DFT results

| Crystal | Symmetry | System | Method | Remark | Defect formation enthalpy ΔH<sub>f</sub> [eV] |
|---|---|---|---|---|---|
| Ga<sub>7</sub>AlP<sub>7</sub>As | Cm | neutral vacant phosphorus site (Vac<sub>P</sub>) (site 6 of 7), 32-atom cell, chemical potentials of the pure elements | r²SCAN+D3(BJ)-ATM | - | 3.71 |
| PbGe<sub>2</sub>Br<sub>6</sub> | R-3m | neutral antisite germanium on the lead sublattice (Ge<sub>Pb</sub>), 36-atom cell, chemical potentials of the pure elements | PET-OMAD-S (machine-learned potential) | doubtful: it includes the strain energy of another functional's geometry | 0.86 |
| Zr<sub>5</sub>TaSi<sub>4</sub> | P4/m | neutral native silicon interstitial (Si<sub>i</sub>), 30-atom cell, chemical potentials of the pure elements | DFT (PBEsol) | - | 0.42 |
| TiNb12Al3 | Pmmm | neutral Al-on-Nb antisite (site 4 of 5), 32-atom cell, from the pure elements | DFT (r2SCAN) | - | -0.16 |
| Ti3CrC4 | R-3m | neutral C vacancy (next to 6 Ti), 32-atom cell, from the pure elements | DFT (PBEsol) | - | 0.89 |
| ScAgGa | P31m | neutral interstitial hydrogen (H<sub>i</sub>), 27-atom cell, chemical potentials of the pure elements | DFT (PBEsol) | - | -0.17 |
| Ni<sub>3</sub>In<sub>2</sub>Bi | P-6m2 | neutral antisite bismuth on the nickel sublattice (Bi<sub>Ni</sub>), 36-atom cell, chemical potentials of the pure elements | hybrid DFT (HSE06) | doubtful: it includes the strain energy of another functional's geometry | 3.58 |
| Pd2AuSi4 | R-3m | neutral Si-on-Au antisite, 28-atom cell, from the pure elements | SevenNet-l3i5 (machine-learned potential) | - | 0.60 |
| Cd<sub>4</sub>ZnTe<sub>5</sub> | Cm | neutral vacant cadmium site (Vac<sub>Cd</sub>) (site 4 of 4), 30-atom cell, chemical potentials of the pure elements | DFT (PBEsol) | doubtful | 2.33 |
| Zr<sub>5</sub>TaGe<sub>4</sub> | P4/m | neutral vacant zirconium site (Vac<sub>Zr</sub>) (6-fold site), 30-atom cell, chemical potentials of the pure elements | vdW-DF-C09 | doubtful: it includes the strain energy of another functional's geometry | 4.03 |
| Hf<sub>2</sub>TiPd<sub>4</sub>As<sub>4</sub> | P1 | neutral antisite palladium on the hafnium sublattice (Pd<sub>Hf</sub>) (15-fold site), 33-atom cell, chemical potentials of the pure elements | hybrid DFT (HSE06) | doubtful: it includes the strain energy of another functional's geometry | 2.57 |
| cabriite (Pd<sub>2</sub>CuSn) | - | neutral antisite tin on the copper sublattice (Sn<sub>Cu</sub>) (next to 2 Cu, 6 Pd and 4 Sn), 32-atom cell, chemical potentials of the pure elements | MACE-MPA-0 (machine-learned potential) | - | 0.33 |
| CaLa<sub>9</sub>Y<sub>2</sub> | P4/mmm | neutral vacant yttrium site (Vac<sub>Y</sub>), 24-atom cell, chemical potentials of the pure elements | DFT (PBEsol) | - | 1.59 |
| Y4Ir4Ga | C2/m | neutral Ir interstitial, 27-atom cell, from the pure elements | SevenNet-l3i5 (machine-learned potential) | - | 1.41 |
| MgSc<sub>2</sub>RuC | P4/mmm | neutral native magnesium interstitial (Mg<sub>i</sub>), 30-atom cell, chemical potentials of the pure elements | MACE-MPA-0 (machine-learned potential) | - | 4.95 |
| Ba2GaTe4 | P21/m | neutral Te vacancy (site 3 of 3), 28-atom cell, from the pure elements | optB88-vdW | doubtful: it includes the strain energy of another functional's geometry | 1.01 |
| PdAu<sub>12</sub>Ag<sub>3</sub> | P4/mmm | neutral vacant silver site (Vac<sub>Ag</sub>) (site 1 of 2), 32-atom cell, chemical potentials of the pure elements | DFT (PBEsol) | - | 0.74 |
| Y2ScCu3 | P4/mmm | neutral Sc vacancy, 24-atom cell, from the pure elements | OFR2 | doubtful: it includes the strain energy of another functional's geometry | 2.59 |
| WMo3S3Se5 | Cm | neutral Mo vacancy (next to 4 S and 2 Se), 24-atom cell, from the pure elements | vdW-DF-cx | doubtful: it includes the strain energy of another functional's geometry | 5.68 |
| TaNb<sub>2</sub>WS<sub>8</sub> | P-6m2 | neutral vacant sulfur site (Vac<sub>S</sub>) (site 3 of 4), 48-atom cell, chemical potentials of the pure elements | PET-OMat-S (machine-learned potential) | doubtful: it includes the strain energy of another functional's geometry | 2.43 |
| Ta5VC3 | P3m1 | neutral V-on-Ta antisite (site 3 of 5), 36-atom cell, from the pure elements | PET-MAD-S 1.6 (machine-learned potential) | - | 0.42 |
| Pt<sub>4</sub>SSe<sub>3</sub>Te<sub>4</sub> | Pm | neutral vacant selenium site (Vac<sub>Se</sub>) (site 2 of 3), 24-atom cell, chemical potentials of the pure elements | rev-vdW-DF2 | - | 1.59 |
| V6WO12 | R-3 | neutral O interstitial, 38-atom cell, from the pure elements | DFT (LDA) | doubtful: it includes the strain energy of another functional's geometry | -3.12 |
| CaZnGa<sub>3</sub> | I-4m2 | neutral antisite calcium on the zinc sublattice (Ca<sub>Zn</sub>), 25-atom cell, chemical potentials of the pure elements | DFT (PBEsol) | - | 0.97 |